Calculated properties

compound  space group  method  mean Gd–neighbor distance (8 nearest neighbors) [Å]  mean Y–neighbor distance (8 nearest neighbors) [Å]
Sc4YGd3O12  Pm  DFT-PBEsol  2.495  2.471